DFT results

r²SCAN+D3(BJ)-ATM gives the (010) surface of P4N6O (Pnnm) (6.9 Å film) a surface energy γ of 1.27 J/m2.